Calculated properties

1. Ir₅Ga₂Si (iridium gallium silicide) (Pbam, No. 55): r2SCAN meta-GGA DOS at E_F 0.29 per eV per atom
2. intermetallic Zr₃Pt (Pm3̄n, No. 223): r2SCAN meta-GGA DOS at E_F 1.21 per eV per atom
3. MgFeIn4 (Pmma): r2SCAN meta-GGA DOS at E_F 0.34 per eV per atom
4. intermetallic Hf₃V₈Sn (P3m1, No. 156): r2SCAN meta-GGA DOS at E_F 1.02 per eV per atom
5. Sc3MnPt4 (P4/mmm): r2SCAN meta-GGA DOS at E_F 0.50 per eV per atom
6. Cs₃Cu₂HgCl₉ (cesium copper mercury chloride) (P3̄m1, No. 164): r2SCAN+U+rVV10 DOS at E_F 0.25 per eV per atom
7. VRu6Ga5 (Immm): r2SCAN meta-GGA DOS at E_F 0.64 per eV per atom
8. MAX-phase Nb₂GeC: r2SCAN meta-GGA DOS at E_F 0.33 per eV per atom